r²SCAN+rVV10 run on Co2MnGa(110) (Fm-3m)/Ag(110) (Fm-3m) finished: work of separation per unit area = 2.58 J m⁻², shortest nearest-neighbor distance across the interface = 2.58 angstrom, Φ(film) − Φ(substrate) = 0.509 eV